First-principles data

According to r2SCAN meta-GGA, a vacancy on the Ga site near the interface of Al₂O₃ and As-terminated In₀.₅Ga₀.₅As (001) (distance 8.4 Å into In₀.₅Ga₀.₅As from interface 2, As-terminated (001) lower face of In₀.₅Ga₀.₅As meeting Al₂O₃, site coordinated by 4 As) (remark: one site in one model; one charge is only metastable; the defect moves or rebonds away from this site; not converged with the cell's size; the same calculation in HSE06 missed its lab check) has a thermodynamic charge-state transition energy (+1/0) from the valence band top of In₀.₅Ga₀.₅As of 0.74 eV and a thermodynamic charge-state transition energy (+1/-3) from the valence band top of In₀.₅Ga₀.₅As of 0.34 eV.